## Hg2Zn4SeTe5 (space group P3m1)
MACE-MPA-0 (machine-learned potential) results
elastic constant C44: 15.84 GPa
Poisson's ratio (Hill): 0.315
longitudinal acoustic velocity (polycrystalline average): 3.300 km s⁻¹
vt (polycrystal): 1.715 km s⁻¹
elastic Debye temperature θD: 181.6 K

## RuPd2NiGe2 (space group P-4m2)
SevenNet-l3i5 (machine-learned potential) results
elastic constant C44: 24.36 GPa
Poisson's ratio (Hill): 0.411
longitudinal acoustic velocity (polycrystalline average): 4.518 km s⁻¹
vt (polycrystal): 1.760 km s⁻¹
elastic Debye temperature θD: 242.3 K